Computed values

Calculations on the dissociation of adsorbed MoF₆ into adsorbed MoF₅ and F on NH-precovered Mo(110) (5.3 NH per nm²) (1.12 nm² cell) with harmonic transition-state theory on optB88-vdW//rev-vdW-DF2 (remark: the same calculation in rev-vdW-DF2 missed its lab check on clean surfaces' barriers; the layer rearranges into a higher form than its reference, and a lower one may exist; DFT didn't follow the whole path; the saddle is mainly another motion than the bond's breaking; may be too fast, as any rise to the separated fragments isn't counted) yield a base-10 logarithm of the forward reaction rate constant in s⁻¹ at 200 °C of 11.6, a base-10 logarithm of the forward reaction rate constant in s⁻¹ at 300 °C of 11.7 and a base-10 logarithm of the forward reaction rate constant in s⁻¹ at 400 °C of 11.8. With harmonic transition-state theory on optB88-vdW//rev-vdW-DF2, we obtain for conversion of the ring species cyclo[C(CHCH)CHCHCHCH]* to cyclo[C(CCH)CHCHCHCH]* with release of H* onto Al/Co-terminated CoAl(110) (remark: the same calculation in rev-vdW-DF2 missed its lab check on barriers) a base-10 logarithm of the forward reaction rate constant in s⁻¹ at 200 °C of 6.0, a base-10 logarithm of the forward reaction rate constant in s⁻¹ at 300 °C of 7.2, a base-10 logarithm of the forward reaction rate constant in s⁻¹ at 400 °C of 8.1 and a log10 of the reverse rate coefficient in s⁻¹ per surface site at 300 °C, for unit coverages of the reacting species of 3.5. With harmonic transition-state theory on optB88-vdW//rev-vdW-DF2, we obtain for the reaction Ru(chd)(CO)3* → Ru(cyclo[CH2CHCHCHCHCH])(CO)3* + H* on Ru(10-15) (chd: 1,3-cyclohexadiene) (remark: the same calculation in rev-vdW-DF2 missed its lab check on barriers; the barrier may be far too high, as the path may not begin at the reactant's lowest pose; it probably has a faster way to split) a base-10 logarithm of the forward reaction rate constant in s⁻¹ at 200 °C of 6.2, a base-10 logarithm of the forward reaction rate constant in s⁻¹ at 300 °C of 7.5, a base-10 logarithm of the forward reaction rate constant in s⁻¹ at 400 °C of 8.5, a log10 of the reverse rate coefficient in s⁻¹ per surface site at 300 °C, for unit coverages of the reacting species of -6.1 and a log10 of the reactive sticking coefficient at 300 °C of 0.0. Calculations on the reaction AlHF* → AlF* + H* on Al-terminated γ-TiAl(110) with harmonic transition-state theory on rev-vdW-DF2 (remark: this method missed its lab check on barriers; no saddle was found on the path) yield a base-10 logarithm of the forward reaction rate constant in s⁻¹ at 200 °C of 11.9, a base-10 logarithm of the forward reaction rate constant in s⁻¹ at 300 °C of 12.2, a base-10 logarithm of the forward reaction rate constant in s⁻¹ at 400 °C of 12.5 and a log10 of the reverse rate coefficient in s⁻¹ per surface site at 300 °C, for unit coverages of the reacting species of 8.5. Calculations on H atom transfer from adsorbed CH₃N(CH₃)CH₂CH₂NCH₃ to the Si-terminated CoSi₂(111) surface, leaving CH₃N(CH₃)CH₂CHNCH₃* with harmonic transition-state theory on rev-vdW-DF2 (remark: this method missed its lab check on barriers) yield a base-10 logarithm of the forward reaction rate constant in s⁻¹ at 200 °C of 4.5, a base-10 logarithm of the forward reaction rate constant in s⁻¹ at 300 °C of 6.1, a base-10 logarithm of the forward reaction rate constant in s⁻¹ at 400 °C of 7.2 and a log10 of the reverse rate coefficient in s⁻¹ per surface site at 300 °C, for unit coverages of the reacting species of 6.0. With harmonic transition-state theory on RPBE//rev-vdW-DF2, we obtain for the reaction Ni(iPr-dad)* → Ni* + iPr-dad* on Al/Ni-terminated NiAl(110) (iPr-dad: 1,4-diisopropyl-1,4-diazabutadiene) (remark: only an estimate, as no saddle converged) a base-10 logarithm of the forward reaction rate constant in s⁻¹ at 200 °C of -2.1, a base-10 logarithm of the forward reaction rate constant in s⁻¹ at 300 °C of 0.3, a base-10 logarithm of the forward reaction rate constant in s⁻¹ at 400 °C of 1.9 and a log10 of the reverse rate coefficient in s⁻¹ per surface site at 300 °C, for unit coverages of the reacting species of 9.4. Calculations on the reaction SiHF3* → SiHF2* + F* on Si-terminated tetragonal MoSi2(112) with harmonic transition-state theory on RPBE//rev-vdW-DF2 yield a base-10 logarithm of the forward reaction rate constant in s⁻¹ at 200 °C of 0.5, a base-10 logarithm of the forward reaction rate constant in s⁻¹ at 300 °C of 2.4, a base-10 logarithm of the forward reaction rate constant in s⁻¹ at 400 °C of 3.8, a log10 of the reverse rate coefficient in s⁻¹ per surface site at 300 °C, for unit coverages of the reacting species of -3.9 and a log10 of the reactive sticking coefficient at 300 °C of -13.7. Calculations on the surface reaction NH₃(ads) + Cl(ads) → NH₂(ads) + HCl(ads) on N-terminated ε-TaN(101̄1) with harmonic transition-state theory on rev-vdW-DF2 (remark: this method missed its lab check on barriers; freeing the products takes more than this barrier; only an estimate, as no saddle converged; a reactant or product has no intact minimum) yield a log10 of the forward rate constant in s⁻¹ at 200 °C, per site at unit coverages of -5.8, a log10 of the forward rate constant in s⁻¹ at 300 °C, per site at unit coverages of -2.4 and a log10 of the forward rate constant in s⁻¹ at 400 °C, per site at unit coverages of 0.0. Calculations on F atom transfer from adsorbed AlClF to the Al-terminated Al₃Ta(110) surface, leaving AlCl* with harmonic transition-state theory on r²SCAN+rVV10//rev-vdW-DF2 (remark: the same calculation in rev-vdW-DF2 missed its lab check on barriers) yield a base-10 logarithm of the forward reaction rate constant in s⁻¹ at 200 °C of 4.7, a base-10 logarithm of the forward reaction rate constant in s⁻¹ at 300 °C of 6.3, a base-10 logarithm of the forward reaction rate constant in s⁻¹ at 400 °C of 7.4 and a log10 of the reverse rate coefficient in s⁻¹ per surface site at 300 °C, for unit coverages of the reacting species of 13.1. With harmonic transition-state theory on rev-vdW-DF2, we obtain for Br atom transfer from adsorbed SiBrI₂ to the Si-terminated TaSi₂(101̄2) surface, leaving SiI₂* (remark: this method missed its lab check on barriers) a base-10 logarithm of the forward reaction rate constant in s⁻¹ at 200 °C of 9.7, a base-10 logarithm of the forward reaction rate constant in s⁻¹ at 300 °C of 10.2, a base-10 logarithm of the forward reaction rate constant in s⁻¹ at 400 °C of 10.5 and a log10 of the reverse rate coefficient in s⁻¹ per surface site at 300 °C, for unit coverages of the reacting species of 7.8. With harmonic transition-state theory on rev-vdW-DF2, we obtain for CH₃C(CH₂)CH₃* → CH₃C(CH₂)CH₂* + H* on the Mo/N-terminated β-Mo₂N(001) surface (remark: this method missed its lab check on barriers) a base-10 logarithm of the forward reaction rate constant in s⁻¹ at 200 °C of 9.5, a base-10 logarithm of the forward reaction rate constant in s⁻¹ at 300 °C of 10.1, a base-10 logarithm of the forward reaction rate constant in s⁻¹ at 400 °C of 10.5, a log10 of the reverse rate coefficient in s⁻¹ per surface site at 300 °C, for unit coverages of the reacting species of 5.5 and a log10 of the reactive sticking coefficient at 300 °C of 0.0. With harmonic transition-state theory on r²SCAN+rVV10//rev-vdW-DF2, we obtain for the reaction Ni(CH₃CH(CH₃)NCHCHNC(CH₃)CH₃)* → Ni* + CH₃CH(CH₃)NCHCHNC(CH₃)CH₃* on Ni/Si-terminated NiSi(111) (remark: the same calculation in rev-vdW-DF2 missed its lab check on barriers; the saddle has no imaginary mode on a rigid slab; the barrier may be far too high, as the path may not begin at the reactant's lowest pose) a base-10 logarithm of the forward reaction rate constant in s⁻¹ at 200 °C of 2.5, a base-10 logarithm of the forward reaction rate constant in s⁻¹ at 300 °C of 4.3 and a base-10 logarithm of the forward reaction rate constant in s⁻¹ at 400 °C of 5.6. Calculations on the reaction SiH3OH* → SiH3* + OH* on Si-terminated Mo5Si3(110) with harmonic transition-state theory on rev-vdW-DF2 (remark: this method missed its lab check on barriers) yield a base-10 logarithm of the forward reaction rate constant in s⁻¹ at 200 °C of 0.1, a base-10 logarithm of the forward reaction rate constant in s⁻¹ at 300 °C of 2.3, a base-10 logarithm of the forward reaction rate constant in s⁻¹ at 400 °C of 3.8, a log10 of the reverse rate coefficient in s⁻¹ per surface site at 300 °C, for unit coverages of the reacting species of 0.2 and a log10 of the reactive sticking coefficient at 300 °C of -3.0. Calculations on the reaction Ti(CH3CH(CH3)O)* + H* → Ti* + CH3CH(CH3)OH* on N/Ti-terminated TiN(100) with harmonic transition-state theory on optB88-vdW//rev-vdW-DF2 (remark: the same calculation in rev-vdW-DF2 missed its lab check on barriers; the saddle is only one stage's, and another may be higher; DFT didn't follow the whole path) yield a log10 of the forward rate constant in s⁻¹ at 200 °C, per site at unit coverages of -5.2, a log10 of the forward rate constant in s⁻¹ at 300 °C, per site at unit coverages of -2.1, a log10 of the forward rate constant in s⁻¹ at 400 °C, per site at unit coverages of 0.1 and a log10 of the reverse rate coefficient in s⁻¹ per surface site at 300 °C, for unit coverages of the reacting species of 12.8. Calculations on the CHCHCHCHCH + O → CHCHCHCHC + OH reaction with all species adsorbed on W(110) with harmonic transition-state theory on optB88-vdW//rev-vdW-DF2 (remark: the same calculation in rev-vdW-DF2 missed its lab check on barriers) yield a log10 of the forward rate constant in s⁻¹ at 200 °C, per site at unit coverages of 0.7, a log10 of the forward rate constant in s⁻¹ at 300 °C, per site at unit coverages of 2.9, a log10 of the forward rate constant in s⁻¹ at 400 °C, per site at unit coverages of 4.4 and a log10 of the reverse rate coefficient in s⁻¹ per surface site at 300 °C, for unit coverages of the reacting species of 8.5. With harmonic transition-state theory on rev-vdW-DF2, we obtain for the reaction cod* → cyclo[CCH2CH2CHCHCH2CH2CH]* + H* on Ir(111) (cod: 1,5-cyclooctadiene) (remark: this method missed its lab check on barriers) a base-10 logarithm of the forward reaction rate constant in s⁻¹ at 200 °C of 12.6, a base-10 logarithm of the forward reaction rate constant in s⁻¹ at 300 °C of 12.6, a base-10 logarithm of the forward reaction rate constant in s⁻¹ at 400 °C of 12.6, a log10 of the reverse rate coefficient in s⁻¹ per surface site at 300 °C, for unit coverages of the reacting species of 7.9 and a log10 of the reactive sticking coefficient at 300 °C of 0.0. Calculations on dissociation of adsorbed SiFI₂ into adsorbed SiI₂ and an adsorbed F atom on Ni-terminated δ-Ni₂Si(100) (axes b < a < c) with harmonic transition-state theory on rev-vdW-DF2 (remark: this method missed its lab check on barriers) yield a base-10 logarithm of the forward reaction rate constant in s⁻¹ at 200 °C of -3.2, a base-10 logarithm of the forward reaction rate constant in s⁻¹ at 300 °C of -0.4 and a base-10 logarithm of the forward reaction rate constant in s⁻¹ at 400 °C of 1.6. With harmonic transition-state theory on rev-vdW-DF2, we obtain for NH* + O* → OH* + N* on RuAl (100), Al-terminated surface (remark: this method missed its lab check on barriers; a lower minimum lies just before the saddle) a log10 of the forward rate constant in s⁻¹ at 200 °C, per site at unit coverages of 6.4, a log10 of the forward rate constant in s⁻¹ at 300 °C, per site at unit coverages of 7.5 and a log10 of the forward rate constant in s⁻¹ at 400 °C, per site at unit coverages of 8.2. Calculations on CH₃C(a) → CH₃(a) + C(a), HfN(100), Hf/N termination with harmonic transition-state theory on rev-vdW-DF2 (remark: this method missed its lab check on barriers; the program warned about an electronic state) yield a base-10 logarithm of the forward reaction rate constant in s⁻¹ at 200 °C of -0.5, a base-10 logarithm of the forward reaction rate constant in s⁻¹ at 300 °C of 2.0, a base-10 logarithm of the forward reaction rate constant in s⁻¹ at 400 °C of 3.7 and a log10 of the reverse rate coefficient in s⁻¹ per surface site at 300 °C, for unit coverages of the reacting species of -1.1. Calculations on the reaction Si(CH3)(OCH(CH2N(CH3)2)(CH3))* → SiOCH(CH2N(CH3)2)(CH3)* + CH3* on Cu(111) with harmonic transition-state theory on r²SCAN+rVV10//rev-vdW-DF2 (remark: the same calculation in rev-vdW-DF2 missed its lab check on barriers) yield a base-10 logarithm of the forward reaction rate constant in s⁻¹ at 200 °C of -2.7, a base-10 logarithm of the forward reaction rate constant in s⁻¹ at 300 °C of 0.0, a base-10 logarithm of the forward reaction rate constant in s⁻¹ at 400 °C of 1.9 and a log10 of the reverse rate coefficient in s⁻¹ per surface site at 300 °C, for unit coverages of the reacting species of 8.1. With harmonic transition-state theory on rev-vdW-DF2, we obtain for the reaction Al(Me-amd)(CH3)2* → Al(Me-amd)(CH3)* + CH3* on Al-terminated θ-CuAl2(001) (Me-amd: N,N'-dimethylacetamidinate) (remark: this method missed its lab check on barriers; no saddle, as the path falls straight to the products) a base-10 logarithm of the forward reaction rate constant in s⁻¹ at 200 °C of 8.2, a base-10 logarithm of the forward reaction rate constant in s⁻¹ at 300 °C of 8.7, a base-10 logarithm of the forward reaction rate constant in s⁻¹ at 400 °C of 9.1, a log10 of the reverse rate coefficient in s⁻¹ per surface site at 300 °C, for unit coverages of the reacting species of 7.2 and a log10 of the reactive sticking coefficient at 300 °C of 0.0. With harmonic transition-state theory on RPBE//rev-vdW-DF2, we obtain for the reaction Ni(CH2CHCH2)(Cp)* → Ni(CH2CHCH2)* + (Cp)* on Si-terminated NiSi2(111) (remark: DFT didn't follow the whole path) a base-10 logarithm of the forward reaction rate constant in s⁻¹ at 200 °C of 8.4, a base-10 logarithm of the forward reaction rate constant in s⁻¹ at 300 °C of 9.2, a base-10 logarithm of the forward reaction rate constant in s⁻¹ at 400 °C of 9.8, a log10 of the reverse rate coefficient in s⁻¹ per surface site at 300 °C, for unit coverages of the reacting species of -1.8 and a log10 of the reactive sticking coefficient at 300 °C of -5.6. Calculations on SiHOH* → OH* + SiH* on Si-terminated Mo₃Si(110) with harmonic transition-state theory on r²SCAN+rVV10//rev-vdW-DF2 (remark: the same calculation in rev-vdW-DF2 missed its lab check on barriers) yield a base-10 logarithm of the forward reaction rate constant in s⁻¹ at 200 °C of 6.8, a base-10 logarithm of the forward reaction rate constant in s⁻¹ at 300 °C of 7.8, a base-10 logarithm of the forward reaction rate constant in s⁻¹ at 400 °C of 8.5 and a log10 of the reverse rate coefficient in s⁻¹ per surface site at 300 °C, for unit coverages of the reacting species of 9.9. With harmonic transition-state theory on rev-vdW-DF2, we obtain for the reaction Rh(C2H4)(CO)2* → Rh(CO)2* + C2H4* on Al/Rh-terminated RhAl(110) (remark: this method missed its lab check on barriers) a base-10 logarithm of the forward reaction rate constant in s⁻¹ at 200 °C of 7.5, a base-10 logarithm of the forward reaction rate constant in s⁻¹ at 300 °C of 8.7, a base-10 logarithm of the forward reaction rate constant in s⁻¹ at 400 °C of 9.5 and a log10 of the reverse rate coefficient in s⁻¹ per surface site at 300 °C, for unit coverages of the reacting species of 6.8.